Calculated properties

## substitutional nitrogen (N_O) near the interface in an amorphous Al2O3-on-InGa3Zn2O8 stack, both layers amorphous, mixed Ga/In/Zn coordination (1/2/1), 6.3 Å inside a-InGa3Zn2O8 from interface 1
HSE06 results
remark: one site in one model; a metastable level; the glass itself may hold the carrier; includes a wider rearrangement of the stack; a lower state of another sort isn't counted; not converged with the cell's size; an unsure charge correction; this method missed its lab check
transition level above valence band of amorphous InGa3Zn2O8 (+5/+4): 2.23 eV
transition level below conduction band of amorphous InGa3Zn2O8 (+5/+4): 0.63 eV
transition level above valence band of amorphous Al2O3 (+5/+4): 2.01 eV
transition level below conduction band of amorphous Al2O3 (+5/+4): 3.43 eV
transition level above valence band of amorphous InGa3Zn2O8 (+4/+3): 2.15 eV
transition level below conduction band of amorphous InGa3Zn2O8 (+4/+3): 0.71 eV